Computed values

According to hybrid DFT (HSE06), ZnCd3Hg2S6 (P1) has a mean distance from Zn to its 4 nearest neighbours of 2.368 Å.

At the DFT-PBEsol level, Zn2Hg2S3Se (Pm) shows a mean distance from Zn to its 4 nearest neighbours of 2.355 Å.

At the hybrid DFT (HSE06) level, MgZnAg4Si2S8 (Amm2) shows a mean distance from Zn to its 4 nearest neighbours of 2.401 Å.

At the DFT (r2SCAN) level, Cd4Mg3ZnS2Te6 (Cm) shows a mean distance from Zn to its 4 nearest neighbours of 2.667 Å and a mean distance from Mg to its 4 nearest neighbours of 2.700 Å.

At the hybrid DFT (HSE06) level, Zn3Hg2Se2Te3 (Cm) shows a mean distance from Zn to its 4 nearest neighbours of 2.614 Å.

According to DFT (r2SCAN), Zn3Hg5Se4Te4 (Cm) has a mean distance from Zn to its 4 nearest neighbours of 2.571 Å and a mean distance from Hg to its 4 nearest neighbours of 2.766 Å.

At the DFT-PBEsol level, Ba8Zn3HgAs2P6 (P1) shows a mean distance from Zn to its 4 nearest neighbours of 2.699 Å.

According to DFT-PBEsol, Zn5Cd3S8 (Cm) has a mean distance from Zn to its 4 nearest neighbours of 2.338 Å and a mean distance from Cd to its 4 nearest neighbours of 2.503 Å.

At the hybrid DFT (HSE06) level, Mg3ZnBi2Sb2N8 (P1) shows a mean distance from Zn to its 4 nearest neighbours of 2.106 Å.